{"compound": "lithium bismuth antimonide (Li6BiSb)", "space_group": "#12", "method": "HSE06", "remark": "doubtful: it includes the strain energy of another functional's geometry", "ΔH_f [eV per atom]": -0.7}
{"compound": "Cs2Ga3", "space_group": "I4/mmm", "method": "r²SCAN", "V/N [Å³ per atom]": 32}
{"compound": "calcium rhodium silicide (CaRhSi)", "space_group": "#129", "method": "LDA", "calculated bandgap energy [eV]": 0.0}
{"compound": "intermetallic BaAu2AgGa", "space_group": "#119", "method": "r²SCAN", "V/N [Å³ per atom]": 24}
{"compound": "intermetallic Pd9NiIn2", "space_group": "#123", "method": "HISS", "N(E) within ~0.4 eV of E_F [states/eV per atom]": 0.352}
{"compound": "NbTi2SiC4", "space_group": "P3m1", "system": "(11-20) surface, 8.1 Å film", "method": "WC", "N(E) within ~0.2 eV of E_F [states/eV per atom]": 0.366}
{"compound": "KBO2 (potassium metaborate)", "space_group": "#167", "system": "Va_O^{0} (4-fold site), 48-atom cell, from the pure elements", "method": "HSE06", "formation energy E_f [eV]": 5.6}
{"compound": "Rb2Be8As5P", "space_group": "P2/m", "method": "CAM-B3LYP", "calculated bandgap energy [eV]": 3.4}
{"compound": "titanium vanadium germanide (TiVGe)", "space_group": "#129", "method": "MACE-MPA-0 (machine-learned potential)", "ΔH_f [eV per atom]": -0.6}
{"compound": "CaZn3Ge2", "space_group": "C2/m", "method": "r2SCAN+SOC", "remark": "doubtful: it includes the strain energy of another functional's geometry", "ΔH_f [eV per atom]": -0.3}
{"compound": "intermetallic VCo3Ni3", "space_group": "#176", "method": "r2SCAN+rVV10", "remark": "doubtful", "N(E) within ~0.4 eV of E_F [states/eV per atom]": 0.740, "spin polarization near E_F [%]": -27.92, "maximum local spin moment [μB]": 1.873}
{"compound": "(110)-oriented intermetallic W2Cr surface", "space_group": "#139", "system": "10.8 Å film", "method": "r²SCAN", "⟨d_NN⟩ [angstrom]": 2.559, "film thickness t from the outermost nuclear positions [angstrom]": 8.599, "closest atom–atom distance [angstrom]": 2.488}